Computed values

CrNb2Te6 (space group C2/m)
functional: r²SCAN+rVV10
maximum spin moment within an atomic sphere: 3.09 μB

Ba4ScIr3O12 (space group R-3m)
functional: r²SCAN
maximum spin moment within an atomic sphere: 0.45 μB